r2SCAN+U gives LaMnF5 (C2/c) a hole mass (along b) of 13 m_e.

r2SCAN meta-GGA gives KTlCdF6 (P312) a hole mass (in the ab plane) of 7.2 m_e.